Computed values

Within HSE06 hybrid DFT, Ca1 Cr2 Hf1 O6 (space group R3) is found to have a calculated VBM–CBM gap of 4.59 eV.